DFT results

Formula	Space group	Case	Functional	Result
Au8Sn	I4/mmm	-	DFT-HSE06	calculated Eg 0.0 eV
Sc5Ir4In	P4/mmm	(110) surface, 8.8 Å film	DFT-HSE06	E_vac − EF 4.0 eV